| crystal | system | theory | remark | result |
|---|---|---|---|---|
| reconstructed, initially clean β-Ga2O3(010) slab with 2 F substituted for each of 5.1 O atoms per nm² | simulation cell with a 1.37 nm² cross-section parallel to the surface | r²SCAN+rVV10 | a rebuilt layer, which a real surface needn't reach; from a provisional projection | mean ICOHP per F-Ga bond, added F with 2 Ga neighbors -4.70 eV; mean F-Ga bond order (ICOBI) for added F bonded to 2 Ga 0.40 |
| HI on clean Ru(0001) | coverage 0.99 per nm², reacted: split into I (on Ru) and H (on Ru), 1 I-H bond opened | RPBE | the same calculation in r2SCAN+rVV10 missed its lab check; other products may be lower | reactive adsorption energy from the gas (negative if exothermic) -2.50 eV |